formula & symmetry & functional & result \\
\hline
ordered In$_{0.8}$Ga$_{0.2}$As$_{0.6}$Sb$_{0.4}$ & #160 & SOGGA & elastic constant C44 21.28 GPa; Poisson's ratio (Hill average) 0.312; Vickers hardness (empirical estimate) 3.375 GPa; longitudinal speed of sound in a polycrystal 3.804 km/s; transverse speed of sound in a polycrystal 1.989 km/s; elastic Debye temperature 214.9 K \\
Y3Pt2Zn & P4/mmm & MACE-MPA-0 (machine-learned potential) & elastic constant C44 35.48 GPa; Poisson's ratio (Hill average) 0.318; longitudinal speed of sound in a polycrystal 3.726 km/s; transverse speed of sound in a polycrystal 1.923 km/s; elastic Debye temperature 229.4 K \\
PtNiAl$_{2}$ & #225 & DFT (r2SCAN) & elastic constant C44 107.2 GPa; Poisson's ratio (Hill average) 0.375 \\
WZrC$_{2}$ & #174 & PET-OMat-S (machine-learned potential) & elastic constant C44 117.2 GPa; Poisson's ratio (Hill average) 0.330; longitudinal speed of sound in a polycrystal 6.047 km/s; transverse speed of sound in a polycrystal 3.045 km/s; elastic Debye temperature 439.6 K \\
PdAl$_{2}$Se$_{4}$ & #121 & PET-OMAD-S (machine-learned potential) & elastic constant C44 14.72 GPa; Poisson's ratio (Hill average) 0.342 \\
Au$_{4}$Cu & #139 & PET-OMat-S (machine-learned potential) & elastic constant C44 24.11 GPa; Poisson's ratio (Hill average) 0.449; longitudinal speed of sound in a polycrystal 2.999 km/s; transverse speed of sound in a polycrystal 0.911 km/s; elastic Debye temperature 120.8 K \\
TaRu$_{3}$Ga$_{2}$ & #123 & hybrid DFT (HSE06) & elastic constant C44 106.7 GPa; Poisson's ratio (Hill average) 0.282; longitudinal speed of sound in a polycrystal 5.808 km/s; transverse speed of sound in a polycrystal 3.197 km/s; elastic Debye temperature 438.1 K \\
La$_{2}$O & #186 & DFT (PBEsol) & elastic constant C44 7.37 GPa; Poisson's ratio (Hill average) 0.363; longitudinal speed of sound in a polycrystal 3.270 km/s; transverse speed of sound in a polycrystal 1.518 km/s; elastic Debye temperature 175.1 K \\
BeOsGe & #107 & MACE-MPA-0 (machine-learned potential) & elastic constant C44 137.0 GPa; Poisson's ratio (Hill average) 0.274; longitudinal speed of sound in a polycrystal 5.958 km/s; transverse speed of sound in a polycrystal 3.327 km/s; elastic Debye temperature 478.6 K \\
ordered Cd$_{0.75}$Zn$_{0.25}$Se$_{0.5}$Te$_{0.5}$ & #160 & Stillinger-Weber (force field) & elastic constant C44 21.99 GPa; Poisson's ratio (Hill average) 0.290; longitudinal speed of sound in a polycrystal 3.763 km/s; transverse speed of sound in a polycrystal 2.048 km/s; elastic Debye temperature 220.5 K \\
TiRu$_{3}$ & #194 & MACE-MPA-0 (machine-learned potential) & elastic constant C44 59.31 GPa; Poisson's ratio (Hill average) 0.377; longitudinal speed of sound in a polycrystal 5.680 km/s; transverse speed of sound in a polycrystal 2.526 km/s; elastic Debye temperature 350.5 K \\
B$_{5}$P$_{2}$As$_{2}$Sb & #160 & PET-MAD-S 1.6 (machine-learned potential) & elastic constant C44 106.9 GPa; Poisson's ratio (Hill average) 0.163; Vickers hardness (empirical estimate) 18.15 GPa; longitudinal speed of sound in a polycrystal 7.981 km/s; transverse speed of sound in a polycrystal 5.062 km/s; elastic Debye temperature 692.4 K \\
Ba$_{3}$Al$_{3}$Ge$_{2}$SbO$_{14}$ & #150 & SevenNet-l3i5+D3(BJ) (machine-learned potential) & elastic constant C44 57.83 GPa; Poisson's ratio (Hill average) 0.297; longitudinal speed of sound in a polycrystal 5.688 km/s; transverse speed of sound in a polycrystal 3.059 km/s; elastic Debye temperature 418.0 K \\
ordered KNaSe$_{0.5}$Te$_{0.5}$ & #99 & PET-OMat-S (machine-learned potential) & elastic constant C44 10.16 GPa; Poisson's ratio (Hill average) 0.258; longitudinal speed of sound in a polycrystal 3.369 km/s; transverse speed of sound in a polycrystal 1.924 km/s; elastic Debye temperature 198.8 K \\
MgYScNi2 & I-4m2 & SevenNet-0 (machine-learned potential) & elastic constant C44 11.97 GPa; Poisson's ratio (Hill average) 0.409 \\
CdHg2ZnS4 & I-42m & PET-OMAD-S (machine-learned potential) & elastic constant C44 28.71 GPa; Poisson's ratio (Hill average) 0.358; longitudinal speed of sound in a polycrystal 3.776 km/s; transverse speed of sound in a polycrystal 1.775 km/s; elastic Debye temperature 207.8 K \\
Ce$_{3}$P$_{4}$ & #166 & DFT (PBEsol) & elastic constant C44 41.95 GPa; Poisson's ratio (Hill average) 0.371; longitudinal speed of sound in a polycrystal 4.153 km/s; transverse speed of sound in a polycrystal 1.882 km/s; elastic Debye temperature 223.5 K \\
InGa3P3Sb & R3m & MACE-MPA-0 (machine-learned potential) & elastic constant C44 18.43 GPa; Poisson's ratio (Hill average) 0.335; Vickers hardness (empirical estimate) 3.250 GPa; longitudinal speed of sound in a polycrystal 4.323 km/s; transverse speed of sound in a polycrystal 2.156 km/s; elastic Debye temperature 249.2 K \\
ordered In$_{0.8}$Ga$_{0.2}$P$_{0.2}$As$_{0.8}$ & #160 & DFT (PBEsol) & elastic constant C44 25.67 GPa; Poisson's ratio (Hill average) 0.290; Vickers hardness (empirical estimate) 4.390 GPa; longitudinal speed of sound in a polycrystal 4.271 km/s; transverse speed of sound in a polycrystal 2.323 km/s; elastic Debye temperature 258.8 K \\
ZrCuIn & F-43m & DFT (PBEsol) & elastic constant C44 54.52 GPa; Poisson's ratio (Hill average) 0.272; longitudinal speed of sound in a polycrystal 4.991 km/s; transverse speed of sound in a polycrystal 2.794 km/s; elastic Debye temperature 344.5 K \\
AgCu$_{6}$In & #187 & PET-OMAD-S (machine-learned potential) & elastic constant C44 37.26 GPa; Poisson's ratio (Hill average) 0.374; longitudinal speed of sound in a polycrystal 4.333 km/s; transverse speed of sound in a polycrystal 1.944 km/s; elastic Debye temperature 276.4 K \\
GaAl$_{6}$P$_{7}$ & #119 & PET-OMat-S (machine-learned potential) & elastic constant C44 61.29 GPa; Poisson's ratio (Hill average) 0.253; Vickers hardness (empirical estimate) 7.221 GPa; longitudinal speed of sound in a polycrystal 7.539 km/s; transverse speed of sound in a polycrystal 4.333 km/s; elastic Debye temperature 520.3 K \\
Be2HgZnS4 & R3m & PET-MAD-S 1.6+D3(BJ) (machine-learned potential) & elastic constant C44 32.58 GPa; Poisson's ratio (Hill average) 0.297; longitudinal speed of sound in a polycrystal 5.160 km/s; transverse speed of sound in a polycrystal 2.772 km/s; elastic Debye temperature 351.6 K \\
ScTiN & #187 & PET-OMAD-S (machine-learned potential) & elastic constant C44 38.99 GPa; Poisson's ratio (Hill average) 0.266; longitudinal speed of sound in a polycrystal 6.902 km/s; transverse speed of sound in a polycrystal 3.897 km/s; elastic Debye temperature 541.1 K \\
PbCdSSe & #160 & PET-MAD-S 1.6 (machine-learned potential) & elastic constant C44 27.22 GPa; Poisson's ratio (Hill average) 0.331; longitudinal speed of sound in a polycrystal 3.571 km/s; transverse speed of sound in a polycrystal 1.795 km/s; elastic Debye temperature 206.0 K \\
CdHgZn$_{4}$Se$_{6}$ & #156 & PET-OMat-S+D3(BJ) (machine-learned potential) & elastic constant C44 17.17 GPa; Poisson's ratio (Hill average) 0.339; longitudinal speed of sound in a polycrystal 3.763 km/s; transverse speed of sound in a polycrystal 1.855 km/s; elastic Debye temperature 212.9 K \\
InAlNSb & P3m1 & PET-OMat-S (machine-learned potential) & elastic constant C44 17.28 GPa; Poisson's ratio (Hill average) 0.367; longitudinal speed of sound in a polycrystal 4.156 km/s; transverse speed of sound in a polycrystal 1.903 km/s; elastic Debye temperature 227.2 K \\
Ta$_{3}$In & #123 & PET-OMat-S (machine-learned potential) & elastic constant C44 88.98 GPa; Poisson's ratio (Hill average) 0.337; longitudinal speed of sound in a polycrystal 3.942 km/s; transverse speed of sound in a polycrystal 1.955 km/s; elastic Debye temperature 244.6 K \\
BeCd$_{2}$Hg$_{3}$Te$_{6}$ & #156 & PET-MAD-S 1.6+D3(BJ) (machine-learned potential) & elastic constant C44 10.36 GPa; Poisson's ratio (Hill average) 0.363; longitudinal speed of sound in a polycrystal 2.973 km/s; transverse speed of sound in a polycrystal 1.377 km/s; elastic Debye temperature 144.6 K \\
IrPtGe & #216 & DFT (PBEsol) & elastic constant C44 60.82 GPa; Poisson's ratio (Hill average) 0.350; longitudinal speed of sound in a polycrystal 4.571 km/s; transverse speed of sound in a polycrystal 2.195 km/s; elastic Debye temperature 292.6 K \\
CaAl$_{2}$La & #225 & DFT (r2SCAN) & elastic constant C44 51.41 GPa; Poisson's ratio (Hill average) 0.229; longitudinal speed of sound in a polycrystal 4.863 km/s; transverse speed of sound in a polycrystal 2.884 km/s; elastic Debye temperature 318.1 K \\
Ba$_{3}$Sc$_{2}$O$_{7}$ & #139 & MACE-MPA-0 (machine-learned potential) & elastic constant C44 29.23 GPa; Poisson's ratio (Hill average) 0.316; longitudinal speed of sound in a polycrystal 5.280 km/s; transverse speed of sound in a polycrystal 2.739 km/s; elastic Debye temperature 361.3 K \\